Simulation summary

Calculations on zirconium monogermanide (P213) with r2SCAN yield a net magnetic moment of 0.00 μB/atom.
With r²SCAN+rVV10, we obtain for Sr3ErRhO6 (R-3c) (remark: 4f moments left out) a net magnetic moment of 0.00 μB/atom.
With HSE06, we obtain for MgCd2Te3 (Imm2) a net magnetic moment of 0.00 μB/atom.
With r2SCAN, we obtain for Y5BSe4 (I4/m) a net magnetic moment of 0.00 μB/atom.
Calculations on germanium selenide (Cmcm) with r²SCAN+rVV10 yield a net magnetic moment of 0.00 μB/atom.
With r²SCAN+rVV10, we obtain for In8As7P (F-43m) a net magnetic moment of 0.00 μB/atom.
With r²SCAN+U, we obtain for Ni11NbO8(BO3)4 (Pm) (remark: the magnetic order is undecided) a net magnetic moment of 0.26 μB/atom.
Calculations on BaHf(BO3)2 (R-3) with r2SCAN yield a net magnetic moment of 0.00 μB/atom.
With HSE06, we obtain for CuCNTe (R3m) a net magnetic moment of 0.00 μB/atom.
Calculations on Zr5Al2C3 (R-3m) with r2SCAN yield a net magnetic moment of 0.00 μB/atom.
Calculations on CdAlAsSe (R3m) with HSE06+D3 yield a net magnetic moment of 0.00 μB/atom.
With r2SCAN, we obtain for RaTiO3 (Amm2) a net magnetic moment of 0.00 μB/atom.